[rev-vdW-DF2] reaction Mo((CH3)3CN)2Cl2* → Mo((CH3)3CN)2Cl* + Cl* on Mo(110) precovered with 24.0 B per nm², surface cell area 1.75 nm² (remark: this method missed its lab check on clean surfaces' barriers; an adsorbed state may be short-lived; the barrier may be far too high, as the path may not begin at the reactant's lowest pose; the search may have missed a lower arrangement of the layer; no saddle was found on the path): energy barrier of the proposed pathway from the adsorbed reactant = 1.03 eV